Calculated properties

| Crystal | Space group | Case | Functional | Remark | Result |
|---|---|---|---|---|---|
| As2GaIn | - | Be hopping between interstitial positions, ordered zinc-blende, 2+ charge state | HSE06 | - | migration barrier (within the (0 0 1) plane) 0.96 eV |
| monoclinic LiMo4Nd2O16Tl | C2/c, monoclinic | Tl vacancy (V_Tl) | r²SCAN with HSE06 band edges | further charges may be stable; 4f levels left out | transition level above valence band (0/-1) 0.90 eV; transition level below conduction band (0/-1) 2.92 eV |
| monoclinic AsCd2Na3O6 | C2/m, monoclinic | substitutional Nd on the Na site (Nd_Na), site 4g at 0 0.34 0 | r²SCAN with HSE06 band edges | - | unpaired electrons outside 4f shells (charge +2) 0.00; unpaired electrons outside 4f shells (charge +1) 1; unpaired electrons outside 4f shells (charge 0) 0.00 |
| (101)-oriented orthorhombic K2MnNaO4 surface | Fddd, orthorhombic | K termination above Na | r²SCAN+U | - | filled surface states above valence top 0.10 eV; tensile surface stress averaged over directions -0.1 N/m |
| β-gallium oxide | C2/m, monoclinic | substitutional C on the O site complexed with substitutional Ge on the Ga site (C_O–Ge_Ga) | HSE06 | - | net spin moment (charge +1) 0 μB; net spin moment (charge 0) 1 μB; net spin moment (charge -1) 0 μB |
| CoTeSe | P3m1 | - | r²SCAN+rVV10 | - | layer thickness between outermost nuclei 2.87 Å; layer strain when freed -4.4 %; layer spacing in the crystal 5.37 Å; shortest contact between layers 3.48 Å |
| NiRh2Se4 | C2/m | (001) surface, ending in half a plane of Se over half a plane of Ni, half a plane of Se and Rh | r2SCAN | - | work function 5.2 eV |
| (01-12)-oriented rhombohedral Ir3La surface | R-3m, rhombohedral | 3 Ir termination above La | r2SCAN | - | work function 4.0 eV |
| diamond-cubic germanium | - | interstitial Na atom (Na_i) | DD-RSH-CAM | - | transition level above valence band (+1/0) 0.69 eV; transition level below conduction band (+1/0) 0.00 eV |
| 1T-vanadium diselenide | - | Mn in dilute solid solution | r²SCAN+rVV10 | it replaces V | heat of solution at saturation -0.10 eV; change of volume 2.8 Å³ per solute atom; solute moment 3.2 μB |
| (001)-oriented monoclinic K2P2S7Sm surface | C2, monoclinic | K termination above S, from the bulk band edges | r²SCAN+rVV10 | 4f levels left out | ionization energy 5.0 eV |
| 2H-WSe2 | P63/mmc | O on Se's site | HSE06 | shallow levels aren't counted | only stable charge 0 e |
| orthorhombic H2INaS | Pmma, orthorhombic | - | HSE06 | - | theoretical layer band gap 4.25 eV |
| zirconium silicate (ZrSiO4) | - | Cu hopping between interstitial positions, zircon-type, 1+ charge state | CCSD(T) embedded in RPA+ | this method missed its lab check | migration barrier (along [0 0 1]) 0.07 eV |
| orthorhombic tetraindium tritelluride (In4Te3) | Pnnm, orthorhombic | (100) slab, In termination above In and InTe3, from the bulk band edges | r²SCAN+rVV10 | - | ionization energy 4.2 eV |
| (100)-oriented orthorhombic AsCu3S4 surface | - | CuAsS2 termination above Cu2S2, from the bulk band edges | HSE06 | - | ionization energy 6.0 eV |
| (110)-oriented cubic AuNi4Yb surface | F-43m, cubic | half a plane of Ni termination above YbNi2Au | r2SCAN | - | surface energy 1.8 J/m² |
| CrPdP | P-62m | (0001) surface, ending in Pd3P2 over Cr3P | r2SCAN | - | work function 4.9 eV |
| (100)-oriented monoclinic O8Sr2V3 surface | C2/m, monoclinic | Sr termination above 4 O | r²SCAN+U | The ionisation energy lies outside the usual range, so it may be wrong | tensile surface stress averaged over directions -0.2 N/m |
| (210)-oriented cubic PtSnTe surface | P213, cubic | Sn termination above Pt, from the bulk band edges | HSE06 | - | electron affinity 4.5 eV |
| monoclinic Al2Cs3Sb3 | P21/m, monoclinic | Al self-interstitial (Al_i), in the growth that favours it most | r²SCAN+rVV10 with HSE06 band edges | - | formation energy with Fermi level in mid gap 1.99 eV |
| InSbO4 | P21/c | Ni on In's site | r²SCAN with HSE06 band edges | - | zero phonon line (electron capture at charge +1) 1.77 eV; relaxation energy (electron capture at charge +1) 0.83 eV; mean phonon energy (electron capture at charge +1) 66 meV; lower bound on the Huang Rhys factor (electron capture at charge +1) 12.6; classical barrier to nonradiative capture (electron capture at charge +1) 0.27 eV; emission peak if radiative (electron capture at charge +1) 0.95 eV |
| (100)-oriented tetragonal Rh5Ta4 surface | I4/mmm, tetragonal | half a plane of Ta2Rh termination above 2 Rh | r2SCAN | - | outer atoms move out from slab middle (Ta) -0.28 Å; outer atoms move out from slab middle (Rh) -0.04 Å |
| Ce3B2N4 | Immm | (011) surface, ending in half a plane of Ce over N | r2SCAN | - | surface energy 1.6 J/m² |
| Ag3CrF7 | Cm | (100) surface, ending in half a plane of F over F | r2SCAN | - | work function 6.5 eV |
| low quartz (silica) | - | substitutional Ga on the Si site complexed with substitutional Sn on the Si site (Ga_Si–Sn_Si) | r2SCAN | some electrons of Ga_Si–Sn_Si(-2) may be the host's own | binding energy (positive if they attract) (Ga_Si(-1) + Sn_Si(-1) → Ga_Si–Sn_Si(-2)) -0.99 eV |
| spinel CdFe2O4 | Fd-3m | (311) surface, ending in half a plane of O over Fe, from the bulk band edges | HSE06 | - | electron affinity 3.9 eV |
| Ta3SiN4 | Pm-3m | (310) surface, ending in half a plane of Ta2N2 over TaSiN2 | r2SCAN | - | work function 4.0 eV |
| (311)-oriented orthorhombic Ba2CuF6 surface | Cmce, orthorhombic | F termination above 2 F | r2SCAN | - | tensile surface stress averaged over directions 0.7 N/m |
| rhombohedral C3Ga2Ti5 | R-3m, rhombohedral | - | r2SCAN | - | volume 13 Å³ per atom |
| (100)-oriented monoclinic P3SbSn2Zn2 surface | C2, monoclinic | half a plane of SbP termination above Sn, from the bulk band edges | r²SCAN+rVV10 | - | ionization energy 5.0 eV |
| Zn2BeO3 | Imm2 | N on O's site, site 4d at 0 0.15 0.21 | r²SCAN with HSE06 band edges | - | unpaired electrons (charge +2) 1; unpaired electrons (charge +1) 0.00; unpaired electrons (charge 0) 1; unpaired electrons (charge -1) 0.00 |